First-principles data

When intermetallic Nb₃Ir₅ (Amm2) is calculated with MACE-MPA-0 (machine-learned potential), the formation energy is -0.5 eV/atom.

We ran DFT-PBEsol on intermetallic Fe₅Sn (P3̄m1) and found that its formation energy is 0.0 eV/atom.

We ran DFT-HSE06 on hafnium niobium carbide (Hf₃NbC₄) (Pm3̄m) and found that its formation energy is -1.0 eV/atom.

When copper cadmium lead sulfide (Cu₂CdPbS₄) (I4̄2m) is calculated with DFT-HSE06, the formation energy is -0.4 eV/atom.